Compound & Space group & Case & Theory & Er–P nearest-neighbour bond length for charge 0 [angstrom] & off-center displacement of Er (charge state 0) [angstrom] \\
\hline
InAlP2 & P-4m2 & Er on In's site & hybrid DFT (HSE06) & 2.64 & 0.02 \\